Simulation summary

Ti(CH₃)Cl₃ on Si-terminated C54 TiSi₂(111) with preadsorbed CH₃ (8.8 nm⁻²) (A = 1.36 nm²) was studied in RPBE//rev-vdW-DF2 (remark: the same calculation in rev-vdW-DF2 missed its lab check on clean surfaces; the surface itself rearranges; an adsorbed state may be short-lived; it may split as it lands; may include a further rebuilding of the surface; it binds differently on the clean surface), where its change in adsorption energy from the clean surface (positive if weaker) equals 0.05 eV.
W_Sn-doped Zn₂SnO₄ (P₄₁₂₂) at 25% site fraction, 3.1×10²¹ W/cm³ (periodic dopants in the neutral charge state, lattice vectors of the r2SCAN-relaxed undoped host, spin-orbit effects omitted) was studied in HSE06 on r2SCAN geometries (remark: not checked against measurements), where its calculated mean energy of the majority-spin impurity band in the gap (above the valence band edge) equals 2.82 eV, its calculated bottom of the majority-spin impurity band in the gap (above the valence band edge) equals 2.66 eV, its calculated top of the majority-spin impurity band in the gap (above the valence band edge) equals 2.97 eV, its filling of the majority-spin impurity band in the gap equals 100 %, its share on W of the majority-spin impurity band in the gap equals 74 % and its share on W's neighbors of the majority-spin impurity band in the gap equals 15 %.